compound & space group & method & lightness (L*) & CIELAB a* (+ red, − green) & yellowness (b*) & C* (CIELAB color) \\
\hline
La4Ir2Se & R-3m & r²SCAN+rVV10 & 61 & 5 & -10 & 11 \\
MgZrPd2Cu2Al2 & P-4m2 & DFT (r2SCAN) & 75 & 5 & 7 & 8 \\
Nb$_{6}$MnSn & No. 200 & DFT (r2SCAN) & 83 & 2 & 4 & 4 \\
MgGa$_{8}$ & No. 139 & DFT (r2SCAN) & 97 & 0.00 & 0.00 & 0.00 \\
LaMgPt4Ga2 & R-3m & DFT (r2SCAN) & 84 & 0.00 & 11 & 11 \\
Hf$_{2}$Zr$_{3}$Rh & No. 65 & DFT (r2SCAN) & 80 & 2 & 3 & 4 \\
Sr$_{2}$Au$_{3}$ZnAl$_{4}$ & No. 115 & DFT (r2SCAN) & 84 & 0.00 & 4 & 4 \\
RuIrPdPt & P4mm & DFT (r2SCAN) & 91 & 1 & 3 & 3 \\
CaMgSn$_{5}$ & No. 65 & DFT (r2SCAN) & 91 & -1 & 0.00 & 2 \\
Ca$_{3}$PtN & No. 62 & DFT (r2SCAN) & 57 & 8 & -19 & 20 \\
La$_{6}$Mg$_{5}$Ag & No. 65 & DFT (r2SCAN) & 80 & 4 & 1 & 4 \\
Zr3ZnN & Pm-3m & DFT (r2SCAN) & 77 & 4 & -5 & 6 \\
MoAs & No. 187 & DFT (r2SCAN) & 74 & 0.00 & -4 & 4 \\
SnSb$_{11}$ & No. 156 & r²SCAN+rVV10 & 90 & -2 & 0.00 & 2 \\
MgHf$_{5}$Pd$_{6}$ & No. 71 & DFT (r2SCAN) & 72 & 5 & 15 & 16 \\
Hf$_{4}$Ni$_{3}$Al$_{16}$ & No. 123 & DFT (r2SCAN) & 79 & 0.00 & 1 & 1 \\
Hf$_{5}$Sn$_{2}$ & No. 63 & DFT (r2SCAN) & 77 & -1 & 3 & 3 \\
TaMnRu$_{2}$ & No. 123 & DFT (r2SCAN) & 79 & 0.00 & -4 & 4 \\
LaMgNi$_{2}$ & No. 194 & DFT (r2SCAN) & 80 & 0.00 & 5 & 5 \\
Mg$_{2}$Ga$_{7}$Al$_{2}$ & No. 2 & DFT (r2SCAN) & 91 & -1 & -1 & 1 \\
AgAuZn & No. 187 & DFT (r2SCAN) & 92 & -2 & 6 & 6 \\
NiIr$_{3}$ & No. 65 & DFT (r2SCAN) & 89 & 0.00 & 3 & 3 \\
TiZn2Sn & P4/mmm & DFT (r2SCAN) & 76 & 1 & 1 & 2 \\
SrLaPt$_{2}$As$_{2}$ & No. 164 & DFT (r2SCAN) & 67 & 6 & 7 & 9 \\